amorphous SiO2 with 4.1 OH per nm², band of the bend of OH bonded to Si (mixed with the motion of the slab's own bonds; the 3rd highest in wavenumber of 3 such; one mode per cell) at the reacting site after the step O-H* + O-MoCl4* → (O)2MoCl3* + HCl (earlier: MoCl5 binds at O-H and loses Cl as HCl), 1.5 nm² cell; r2SCAN+rVV10 (remark: such values missed their lab check in r2SCAN+rVV10; one small patch, and a learned potential made the glass; the product may have lower forms); harmonic wavenumber: 815 cm-1